crystal; space group; system; theory; strong-absorption onset (α = 10 μm⁻¹) [eV]; reflectance at 589 nm [%]; index of refraction n for 589 nm light; absorption index k at 589 nm; index of refraction n for 193 nm light; absorption index k at 193 nm
ordered Mg0.5Cd0.5PbO2; Pmm2; fixed MgCdSn2O4 cell; r²SCAN+D3(BJ); 1.762; 27.28; 2.945; 0.798; 1.592; 1.086